orthorhombic scandium platinum silicide (ScPt2Si) (space group Cmcm), (0 1 0)-oriented surface, slab thickness = 4.9 Å by DFT (r2SCAN) -> work function Φ 3.9 eV
tetragonal gadolinium scandium germanide (GdScGe) (space group I4/mmm), (1 0 0)-oriented surface, slab thickness = 6.3 Å by HSE12s -> work function Φ 3.6 eV
tetragonal ScPd2Cu intermetallic (space group I4/mmm), (1 0 0)-oriented surface, slab thickness = 4.0 Å by hybrid DFT (HSE06) -> work function Φ 3.9 eV
TaAuAg, (110) film, about 8 Å thick by hybrid DFT (HSE06) -> work function Φ 4.3 eV
tetragonal RuIr intermetallic (space group I41/amd), (1 1 0)-oriented surface, slab thickness = 6.7 Å by DFT (LDA) -> work function Φ 4.6 eV
barium indium phosphide (BaInP), (100)-cut slab, thickness t ≈ 8 Å (ordered-cell indices) by DFT-PBEsol -> work function Φ 3.3 eV
tetragonal Mg4ScZn5 intermetallic (space group P4/mmm), (1 1 0)-oriented surface, slab thickness = 9.2 Å by DFT-PBEsol -> work function Φ 3.8 eV
Ca2Mg4Zn intermetallic, (0001)-cut slab, thickness t ≈ 15 Å (ordered-cell indices) by DFT (LDA) -> work function Φ 3.9 eV